Computed values

Compound  Case  Functional  Remark  Stable charge across the gap of amorphous InGaZnO4 [e]
aluminum on gallium's site with extra hydrogen near the interface of amorphous SiO2 on amorphous InGaZnO4, model 2  in the amorphous InGaZnO4, 6.4 Å away from interface 1  HISS  one site in one model; shallow levels aren't counted  1
an O vacancy with added 2 F near the interface of amorphous Al2O3 on amorphous InGaZnO4  0.6 Å into the amorphous Al2O3 from interface 1  HISS  one site in one model; shallow levels aren't counted; includes a wider rearrangement of the stack  0.00